Calculated properties

HSE predicts that As in an interstitial position in tetragonal rutile tin dioxide has an As–O nearest-neighbour bond length for charge +5 of 1.77 angstrom.
r2SCAN+rVV10 predicts that the reaction O-H* + SiMe3(NMe2) → O-SiMe3* + HNMe2 (SiMe3(NMe2) = (dimethylamino)trimethylsilane) on 4H-SiC(0001), with one OH on each top Si atom (0.98 nm² cell) (remark: this method missed its lab check on barriers; a higher saddle may lie on the way; on the hexagonally stacked one of this polytype's two terraces) has an activation barrier relative to the adsorbed state of 1.60 eV and an apparent barrier (transition state vs. separated reactants) of 0.96 eV.
ωB97M-V//ωB97X-D3(BJ) predicts that the gas-phase ion-pair formation e⁻ + ZrCl3(StBu) → ZrCl3⁻ + StBu⁺ (rearranged) + e⁻ (remark: not checked against measurements; a ground state's spin is unsure) has a minimum energy thermochemically required for the reaction at 0 K of 8.47 eV.
r2SCAN-D4//PBE0-D3(BJ) gives the gas-phase reaction W(CF3)F5 → WF5 + CF3 a DH_298 (bond dissociation enthalpy) of 189.4 kJ/mol.
r²SCAN gives a Ga atom (bonded to 4 O; 3.52 Å from the defect) at interstitial H (charge -1; as H on metal; nearest metals In at 1.8 Å, In at 2.8 Å, Zn at 3.1 Å, Ga at 3.1 Å and Zn at 3.3 Å) in a-InGaZnO4 (cooling rate 270 K/ps) (remark: not checked against measurements; a learned potential made the glass; usually not the lowest form at this charge; without the cell's charged background, about 0.2 eV higher per unit of positive charge; with the core hole its sign may differ) an initial-state Ga 1s core-level shift (CLS) from the mean Ga binding energy in the defect-free film of -0.28 eV and an initial-state Ga 1s core-level shift (CLS) from the same atom's binding energy in the pristine structure of -0.19 eV.
r²SCAN predicts that an V atom inserted into amorphous SiO2 (E_F − E_VBM = E_g/2) (remark: not checked against measurements; a learned potential made the glass) has a stable charge state q of 1 e.
r2SCAN+rVV10 gives BuNH2 adsorbed on Ru(0001), with a full layer of H in fcc hollows (intact molecule, surface coverage 0.99 nm^-2) a sum of the net atomic Bader charges over the adsorbate of 0.14 e and a Φ(with adsorbate) − Φ(without adsorbate) of -1.06 eV.
r²SCAN gives vacancy-mediated W diffusion in zirconium nitride in Fm-3m, no. 225 (Zr-site substitutional–vacancy pair, vacancy also on the Zr site) a Q_B(W, TS) from Bader charge analysis of 1.54 e, a magnetic moment of W at the transition state of 0.0 μ_B, a relaxation volume ΔV_rel at the transition state of 1.5 Å^3 and a closest W-N contact in the saddle-point configuration of 1.94 angstrom.
RPBE gives a Si dangling bond back-bonded to three O atoms near the Si(001)/SiO2 interface, model 3 (3.6 Å into the amorphous SiO2 from interface 2, total charge 0, reaction: Si• + H2 → Si-H + H) (remark: one path at one site in one model; the same calculation in HSE06 missed its lab check) a forward activation energy of 0.55 eV, a reverse barrier of 0.00 eV and a ΔE_rxn of 0.55 eV.
ωB97X-D3(BJ) predicts that gaseous C6H5Cl (name: chlorobenzene) has a zero-point vibrational energy of 2.502 eV.
r2SCAN with HSE06 band edges gives C replacing Si in low quartz (silica) a highest stable defect charge state of 1 e and a lowest thermodynamically stable charge state of -2 e.
a collision-limit estimate on r2SCAN-D4//PBE0-D3(BJ) predicts that the gas-phase reaction As(OEt)3 → As(OEt)2 + OEt (remark: not checked against measurements) has an upper limit of log10 k∞ (k∞ in s⁻¹) at 200 °C of -13.0, an upper limit of log10 k∞ (k∞ in s⁻¹) at 300 °C of -7.1 and an upper limit of log10 k∞ (k∞ in s⁻¹) at 400 °C of -3.0.